| Crystal | Space group | Case | Theory | Remark | Result |
|---|---|---|---|---|---|
| InScAl2N4 | P3m1 | - | DFT (PBEsol) | - | incompressibility 165 GPa |
| Y2Au3Si | Pmm2 | +1.5% biaxial strain in the (100) plane | r2SCAN meta-GGA | - | volume 21.3 Å3/atom |
| Cu2CdSnSeTe3 | Cm | -3% uniaxial strain along [100] | DFT (PBEsol) | - | volume 27.8 Å3/atom |
| Fe4PdPtB4 | P4/m | spins ferromagnetic | HISS | - | average DOS within approximately ±0.4 eV of the Fermi level 0.244 states/eV per atom; near-E_F spin polarization -44.53 %; largest local magnetic moment (spin contribution) 2.960 μB |
| Ca2Ag2PbSn3 | Cm | at 0.5 GPa | AM05 | - | average DOS within approximately ±0.2 eV of the Fermi level 0.347 states/eV per atom |
| NaCuSe | P63/mmc | - | DFT (PBEsol) | - | enthalpy of formation -0.60 eV/atom |
| Li2LaYS4 | I-4m2 | - | revTPSS | doubtful: it includes the strain energy of another functional's geometry | enthalpy of formation -1.90 eV/atom |
| SnPtS4 | P2/c | - | r2SCAN meta-GGA | - | electron band mass 0.46 m_0 |